Calculated properties

compound & symmetry & method & result \\
\hline
Sr2YZrO6 & P21/c & r²SCAN & mean Bader basin volume (Sr) 16.8 Å³; mean Bader basin volume (Y) 12.1 Å³; mean Bader basin volume (Zr) 10.0 Å³; mean Bader basin volume (O) 15.4 Å³ \\
tetragonal Ca$_{3}$NbPd$_{12}$ & P4/mmm & r²SCAN & interband ε2 (0.5 eV) 54; interband ε2 (0.75 eV) 33; interband ε2 (1 eV) 22; interband ε2 (1.25 eV) 29; interband ε2 (1.5 eV) 33; interband ε2 (2 eV) 23 \\
triclinic C$_{10}$H$_{10}$BrClN$_{2}$OS & P$\bar{1}$ & r2SCAN+rVV10 & energy of formation -0.2 eV per atom \\
CaVF6 & P-1 & r2SCAN+U & elastic constant (C11) 23.4 GPa; elastic constant (C12) -12.5 GPa; elastic constant (C13) 10.1 GPa; elastic constant (C22) 23.7 GPa; elastic constant (C23) 9.3 GPa; elastic constant (C33) 43.8 GPa \\